First-principles data

crystal & theory & remark & result \\
\hline
gas-phase reaction LaCl2Br → LaCl2 + Br & PBE0-D3(BJ) & not checked against measurements & bond dissociation enthalpy at 298 K 449.9 kJ/mol; ΔS$_{rxn}$ at 298 K and 1 bar 121 J/(mol K) \\
gas-phase reaction MnCp(C2H4)(CO)2 → MnCp(CO)2 + C2H4 & r²SCAN-D4//PBE0-D3(BJ) & this method missed its lab check; a ground state's spin is unsure & bond dissociation enthalpy at 298 K 146.0 kJ/mol \\